First-principles data

r2SCAN+U run on FeIn(BO3)2 (01-12) (#148), a half layer of O termination above a half layer of B2O2, a half layer of O and FeIn, from the bulk band edges finished: ionisation energy = 7.90 eV
r²SCAN run on rhombohedral perovskite LAO (10-11), a half layer of LaO termination above O, from the bulk band edges finished: ionisation energy = 6.14 eV
HSE06 run on C20H24N2O14Rb2 (1 -1 1) (#2), H (out of HO2) termination above O (out of HO), a half layer of H, HO, H (out of HO), 2 O (out of HO2) and H, from the bulk band edges finished: ionisation energy = 6.52 eV
HSE06 run on ReO2F3 (rhenium dioxide trifluoride) (#14), (1 0 -4)-oriented surface, O0.5F0.5 (out of ReO2F2) termination above Re0.5O0.5F0.5 (out of ReO2F2), a half layer of F, a half layer of F, Re0.5O1.5F1.5 (out of ReO2F2), ReO1.5F1.5 (out of ReO2F2) and F, from the bulk band edges finished: ionisation energy = 10.38 eV
HSE06 run on Ca2CrSbO6 (P21/c), (001) surface, ending in 2 O over CrSb, from the bulk band edges finished: ionisation energy = 6.44 eV
r²SCAN run on SrGa2S4 (strontium thiogallate) (#70), (0 0 1)-oriented surface, a half layer of Sr termination above S, from the bulk band edges finished: ionisation energy = 4.62 eV
HSE06 run on Sr4BiPO (1 0 0) (#107), Sr4BiPO termination above Sr4BiPO, from the bulk band edges finished: ionisation energy = 3.54 eV
r²SCAN run on Ca2Hf3O8 (3 1 -1) (#12), O termination above O and HfO, from the bulk band edges finished: ionisation energy = 6.85 eV